ωB97M-V//ωB97X-D3(BJ) predicts that the gas-phase dissociation Co(NH2)(cod)⁻ → Co(NH2)⁻ + cod (cod: 1,5-cyclooctadiene) (remark: not checked against measurements; spin-contaminated) has a dissociation energy at 0 K of 1.40 eV.

ωB97M-V//ωB97X-D3(BJ) gives the gas-phase dissociation SbMe2(NEt2)⁺ → SbMe2⁺ + NEt2 (remark: not checked against measurements) a dissociation energy at 0 K of 2.55 eV.

ωB97M-V//ωB97X-D3(BJ) predicts that the gas-phase dissociation Ti(NCO)(NMe2)3⁻ → Ti(NCO)(NMe2)2⁻ + NMe2 (remark: not checked against measurements) has a dissociation energy at 0 K of 3.55 eV.

ωB97M-V//ωB97X-D3(BJ) predicts that the gas-phase dissociation W(CO)5(SMe2)⁺ → W(CO)5⁺ + Me2S (remark: not checked against measurements; far from the other functionals) has a dissociation energy at 0 K of 2.32 eV.

ωB97M-V//ωB97X-D3(BJ) gives the gas-phase dissociation Zr(OMe)4(OMe2)⁻ (in loosely held pieces) → Zr(OMe)4⁻ + Me2O (remark: not checked against measurements) a dissociation energy at 0 K of 2.02 eV.

ωB97M-V//ωB97X-D3(BJ) predicts that the gas-phase dissociation Sc(tBu)Cl2⁺ (rearranged) → ScCl2⁺ + tBu (remark: not checked against measurements) has a dissociation energy at 0 K of 2.09 eV.

ωB97M-V//ωB97X-D3(BJ) predicts that the gas-phase dissociation In(OH)(Me-amd)2⁻ (rearranged) → In(OH)(Me-amd)⁻ + Me-amd (Me-amd: N,N'-dimethylacetamidinato) (remark: not checked against measurements) has a dissociation energy at 0 K of 1.61 eV.

ωB97M-V//ωB97X-D3(BJ) predicts that the gas-phase dissociation Hf(NHtBu)(OMe)3⁻ → Hf(NHtBu)(OMe)2 + OCH3⁻ (remark: not checked against measurements; the ion is at best metastable) has a dissociation energy at 0 K of 2.99 eV.

ωB97M-V//ωB97X-D3(BJ) predicts that gas-phase cleavage of the parent ion AsH₂(NiPr₂)⁺ into the fragment ion AsH(NiPr₂)⁺ and atomic H (remark: not checked against measurements; the ion is at best metastable) has a dissociation energy at 0 K of 1.87 eV.

ωB97M-V//ωB97X-D3(BJ) predicts that the gas-phase dissociation CoFCl(tmeda)⁻ (in loosely held pieces) → CoFCl⁻ + tmeda (tmeda: tetramethylethylenediamine) (remark: not checked against measurements) has a dissociation energy at 0 K of 0.32 eV.

ωB97M-V//ωB97X-D3(BJ) gives the gas-phase dissociation LaH(OEt)2⁻ → LaH(OEt) + OEt⁻ (remark: not checked against measurements) a dissociation energy at 0 K of 3.70 eV.

ωB97M-V//ωB97X-D3(BJ) gives the gas-phase dissociation Co(EtCp)(OH)⁺ → Co(EtCp)⁺ + OH (remark: not checked against measurements; a ground state's spin is unsure) a dissociation energy at 0 K of 3.02 eV.